Computed values

calcium ferrite-type MgAl<sub>2</sub>O<sub>4</sub> in Pnma, #62 / r²SCAN / r2SCAN high-frequency relative permittivity: 3.09; vs experiment: MgAl2O4 (Fd-3m): electronic permittivity = 2.96 (square of refractive index)